DFT results

PBE gives SnCSi2O8 (space group C2) a mean distance d_avg of the 4 nearest atoms from the Sn site of 1.974 angstrom.
PBEsol predicts that SnSiO4 (space group C2) has a mean distance d_avg of the 4 nearest atoms from the Sn site of 1.940 angstrom.
PBEsol predicts that SnCdZn2O4 (space group Pm) has a mean distance d_avg of the 4 nearest atoms from the Sn site of 2.183 angstrom.
PBEsol gives Cd4SnS6 (space group Cc) a mean distance d_avg of the 4 nearest atoms from the Sn site of 2.364 angstrom.
PBE predicts that SnCO4 (space group C2) has a mean distance d_avg of the 4 nearest atoms from the Sn site of 2.015 angstrom.
PBEsol predicts that SnSi3 (space group P21/m) has a mean distance d_avg of the 4 nearest atoms from the Sn site of 2.632 angstrom.
PBEsol predicts that SiSn (space group Cm) has a mean distance d_avg of the 4 nearest atoms from the Sn site of 2.674 angstrom.
PBE predicts that Ge11Sn (space group Cm) has a mean distance d_avg of the 4 nearest atoms from the Sn site of 2.624 angstrom.